[ωB97X-D3(BJ)] reaction of TaF₅ with HCl to form TaClF₄ and HF in the gas phase: length of the newly formed Ta–Cl bond in the first product = 2.27 Å, first-product Mayer bond order for the newly created Ta–Cl bond = 1.19, q_Hirshfeld(Ta) in product 1 = 0.93 e, H-F bond length in the second product (bond formed by the reaction) = 0.93 Å, second-product Mayer bond order for the newly created H–F bond = 0.97
[ωB97X-D3(BJ)] the product complex of the gas-phase abstraction TaCl5 + SiH3 → TaCl4 + SiH3Cl, doublet: scissile Ta–Cl bond distance = 2.73 Å, Mayer bond order of the Ta–Cl bond broken in the reaction = 0.30, distance between the Si and Cl atoms that become bonded in the reaction = 2.10 Å, Mayer bond order of the Si–Cl bond formed in the reaction = 0.94
[ωB97X-D3(BJ)] exchange reaction TaI₅(g) + AlCl₃(g) → TaClI₄(g) + AlCl₂I(g): length of the newly formed Ta–Cl bond in the first product = 2.31 Å, first-product Mayer bond order for the newly created Ta–Cl bond = 1.17, q_Hirshfeld(Ta) in product 1 = 0.38 e
[ωB97X-D3(BJ)] encounter complex in the gas-phase protolytic reaction of TaCl₅ with H₂O₂ yielding Ta(OOH)Cl₄ and HCl, spin multiplicity 1: scissile Ta–Cl bond distance = 2.36 Å, Mayer bond order of the Ta–Cl bond broken in the reaction = 1.01, scissile H–O bond distance = 0.98 Å, Mayer bond order of the H–O bond broken in the reaction = 0.93, distance between the Ta and O atoms that become bonded in the reaction = 2.33 Å, Mayer bond order of the Ta–O bond formed in the reaction = 0.36
[ωB97X-D3(BJ)] gaseous TaCl2Br2⁻, triplet, anion of: dibromodichlorotantalum: Ta–Cl distance (center to ligand) = 2.365 Å, Ta–Br distance (center to ligand) = 2.515 Å, angle Br-Ta-Br = 108 deg, smallest Br–Ta–Cl valence angle = 109 deg, largest bromine–tantalum–chlorine bond angle = 110 deg, angle Cl-Ta-Cl = 111 deg
[PBE0-D3(BJ)] gaseous TaCl2 (remark: a ground state's spin is unsure): r(Ta-Cl) between the central atom and the ligand = 2.280 Å, intrinsic atomic orbital (IAO) charge of the central Ta atom = 0.71 e, q_Bader(Ta), central atom = 1.27 e
[ωB97X-D3(BJ)] gaseous TaCl2(NH2)⁻, doublet, anion of: amidodichlorotantalum (remark: a ground state's spin is unsure): Ta–Cl distance (center to ligand) = 2.352 Å, Ta–N separation = 1.983 Å, angle Cl-Ta-Cl = 141 deg, ∠Cl–Ta–N = 109 deg
[PBE0-D3(BJ)] gaseous TaCl(NH2)4: r(Ta-Cl) between the central atom and the ligand = 2.413 Å, d_min(Ta-N), central atom to ligand = 1.956 Å, r_max(Ta–N), central atom to ligand = 1.984 Å, intrinsic atomic orbital (IAO) charge of the central Ta atom = 1.61 e, q_Bader(Ta), central atom = 2.77 e
[ωB97X-D3(BJ)] gaseous TaCl(NH2)⁺, triplet, cation of: amidochlorotantalum (remark: a ground state's spin is unsure): Ta–Cl separation = 2.215 Å, Ta–N separation = 1.904 Å, ∠Cl–Ta–N = 120 deg
[PBE0-D3(BJ)] gaseous TaCl(OiPr)4: r(Ta-Cl) between the central atom and the ligand = 2.446 Å, d_min(Ta-O), central atom to ligand = 1.867 Å, r_max(Ta–O), central atom to ligand = 1.881 Å, intrinsic atomic orbital (IAO) charge of the central Ta atom = 1.75 e, q_Bader(Ta), central atom = 2.96 e
[PBE0-D3(BJ)] gaseous TaCl (remark: spin-orbit coupling is treated only roughly; a ground state's spin is unsure): r(Ta-Cl) between the central atom and the ligand = 2.248 Å, intrinsic atomic orbital (IAO) charge of the central Ta atom = 0.32 e, q_Bader(Ta), central atom = 0.60 e
[ωB97X-D3(BJ)] gaseous TaCl3(OMe), name: trichloro(methoxo)tantalum: Ta–Cl distance (center to ligand) = 2.299 Å, Ta–O separation = 1.847 Å, smallest angle subtended at tantalum by two bonded chlorine atoms = 100 deg, θ_max(Cl–Ta–Cl) = 126 deg, smallest Cl–Ta–O valence angle = 101 deg, largest chlorine–tantalum–oxygen bond angle = 131 deg
[ωB97X-D3(BJ)] intermediate minimum on the potential energy surface for the gas-phase ligand exchange TaCl₅ + Al(CH₃)₃ → Ta(CH₃)Cl₄ + Al(CH₃)₂Cl, on the singlet surface, new bonds made with the old ones still present: scissile Ta–Cl bond distance = 2.53 Å, Mayer bond order of the Ta–Cl bond broken in the reaction = 0.59, scissile Al–C bond distance = 2.14 Å, Mayer bond order of the Al–C bond broken in the reaction = 0.51, distance between the Ta and C atoms that become bonded in the reaction = 2.35 Å, Mayer bond order of the Ta–C bond formed in the reaction = 0.69
[ωB97X-D3(BJ)] Ta(CH₃)₃Cl₂ + Si₂H₆ → TaH(CH₃)₃Cl + SiH₃SiH₂Cl ligand-exchange transition state in the gas phase, singlet-state reaction: Ta-Cl distance (breaking bond) = 2.56 Å, Ta–Cl Mayer BO (bond being broken) = 0.56, Si-H distance (breaking bond) = 1.63 Å, Si–H Mayer BO (bond being broken) = 0.45, bond-forming Ta···H distance = 1.86 Å, Mayer bond order of the incipient Ta···H bond = 0.43
[ωB97X-D3(BJ)] gaseous TaCl2(NMe2), name: dichloro(dimethylamido)tantalum (remark: a ground state's spin is unsure): Ta–Cl distance (center to ligand) = 2.281 Å, Ta–N separation = 1.921 Å, angle Cl-Ta-Cl = 125 deg, ∠Cl–Ta–N = 117 deg
[ωB97X-D3(BJ)] gaseous TaCl3Br, name: bromotrichlorotantalum: Ta–Cl distance (center to ligand) = 2.274 Å, Ta–Br separation = 2.418 Å, smallest Br–Ta–Cl valence angle = 104 deg, largest bromine–tantalum–chlorine bond angle = 120 deg, smallest angle subtended at tantalum by two bonded chlorine atoms = 104 deg, θ_max(Cl–Ta–Cl) = 122 deg
[ωB97X-D3(BJ)] reaction of TaCl₅ with HCOOH to form Ta(HCOO)Cl₄ and HCl in the gas phase: Ta–Cl bond distance (reacting bond, first reactant) = 2.27 Å, Mayer bond order in reactant 1 of the Ta–Cl bond involved in the reaction = 1.22, Ta partial charge in the first reactant (Hirshfeld scheme) = 0.61 e, length of the reacting H–O bond in the second reactant = 0.97 Å, BO_Mayer(H–O) of the reacting bond in reactant 2 = 0.95
[ωB97X-D3(BJ)] gaseous TaCl2I⁻, quartet, anion of: dichloroiodotantalum: Ta–Cl distance (center to ligand) = 2.377 Å, Ta–I separation = 2.707 Å, angle Cl-Ta-Cl = 117 deg, ∠Cl–Ta–I = 122 deg
[ωB97X-D3(BJ)] exchange reaction TaCl₅(g) + Si₂H₆(g) → TaHCl₄(g) + SiH₃SiH₂Cl(g): Ta–Cl bond distance (reacting bond, first reactant) = 2.27 Å, Mayer bond order in reactant 1 of the Ta–Cl bond involved in the reaction = 1.22, Ta partial charge in the first reactant (Hirshfeld scheme) = 0.61 e, length of the reacting Si–H bond in the second reactant = 1.49 Å, BO_Mayer(Si–H) of the reacting bond in reactant 2 = 0.95, reaction-site Si charge in the second reactant from Hirshfeld population analysis = 0.2 e
[ωB97X-D3(BJ)] gaseous TaCl(OMe)⁺, triplet, cation of: chloro(methoxo)tantalum: Ta–Cl separation = 2.227 Å, Ta–O separation = 1.790 Å, ∠Cl–Ta–O = 124 deg
[ωB97X-D3(BJ)] exchange reaction TaCl₅(g) + AlH₃(g) → TaHCl₄(g) + AlH₂Cl(g): Ta–Cl bond distance (reacting bond, first reactant) = 2.27 Å, Mayer bond order in reactant 1 of the Ta–Cl bond involved in the reaction = 1.22, Ta partial charge in the first reactant (Hirshfeld scheme) = 0.61 e, length of the reacting Al–H bond in the second reactant = 1.59 Å, BO_Mayer(Al–H) of the reacting bond in reactant 2 = 0.95, aluminum partial charge in reactant 2 (Hirshfeld scheme) = 0.49 e